hydroxylated (-111) surface of monoclinic HfO2 with 2.3 terminal OH/nm² and 2.3 bridging OH/nm², loss peak (mostly the O-H stretch of hydrogen-bonded OH bonded to two Hf; the lower in wavenumber of 2 such) in the infrared difference spectrum (after less before, reacting groups only, field normal to the surface, 20 cm-1 line width) of the step O-H* + O-MoO2Cl* → (O)2MoO2* + HCl (earlier: MoO2Cl2 binds at O-H and loses Cl as HCl), lateral cell size 1.3 nm² | r2SCAN+rVV10 (remark: not checked against measurements; other bonds also changed, which the equation doesn't show; the product may have lower forms) | infrared intensity lost (per cell, as that of one line of the same height): 22 km/mol